- AlNbO4 (space group Cmmm): DFT-HSE06 longest distance from Nb to its first shell of neighbours 1.975 Å
- double perovskite LiLa2NbO6, -0.5% biaxial strain in the (001) plane: DFT-r2SCAN longest distance from Nb to its first shell of neighbours 1.994 Å, strain normal to the (001) plane 0.454 %
- Nb2Pd (space group Fmmm), +0.5% biaxial strain in the (100) plane: DFT-r2SCAN longest distance from Nb to its first shell of neighbours 3.142 Å, strain normal to the (100) plane -0.725 %
- fergusonite LaNbO4 (space group C2/c), -1.6% uniaxial strain along [001]: DFT-r2SCAN longest distance from Nb to its first shell of neighbours 1.916 Å, mean transverse strain 0.417 %
- Nb5Pd (space group Cmmm), +1% biaxial strain in the (010) plane: DFT-r2SCAN longest distance from Nb to its first shell of neighbours 3.354 Å, strain normal to the (010) plane -1.016 %
- NbMoSi4 (space group C2/m), at 1.5 GPa: DFT-r2SCAN longest distance from Nb to its first shell of neighbours 2.666 Å, change in volume -0.750 %
- HfTiNb8 (space group Cmmm): DFT-PBEsol longest distance from Nb to its first shell of neighbours 3.353 Å
- NbW (space group Cmmm), at 2.5 GPa: DFT-r2SCAN longest distance from Nb to its first shell of neighbours 2.785 Å, change in volume -1.001 %
- NbV3Ni8 (space group Immm), -0.5% biaxial strain in the (001) plane: DFT-r2SCAN longest distance from Nb to its first shell of neighbours 2.581 Å, strain normal to the (001) plane 0.324 %
- NbGa (space group Cmcm): DFT-r2SCAN longest distance from Nb to its first shell of neighbours 3.190 Å
- Hf2NbV5S12 (space group P1), +2.4% biaxial strain in the (001) plane: DFT-HSE06 longest distance from Nb to its first shell of neighbours 2.893 Å, strain normal to the (001) plane -1.073 %
- TaNb5As2P4 (space group Imm2): DFT-r2SCAN longest distance from Nb to its first shell of neighbours 2.620 Å